First-principles data

crystal, system, functional, min. optical phonon freq. at Γ (imag. as negative) [cm-1]
ZrSSe, "sheet, +1% biaxial strain in its plane", DFT-PBEsol, 114.9